Simulation summary

crystal	case	theory	remark	vertical position with respect to the top non-H surface atom prior to adsorption [Å]
Si(100)-(2×1), with one F on each dimer atom	N atom (in C8H24N4Ta; bonded to 2 C and Ta; N-C 1.45 Å, N-Ta 2.00 Å; one of 2 alike) of reacted Ta(NMe2)5 (split into C8H24FN4Ta (with F from the slab, with no bond to the surface) and C2H6N (on Si)), coverage 0.85 per nm²	r2SCAN+rVV10	other products may be lower	4.4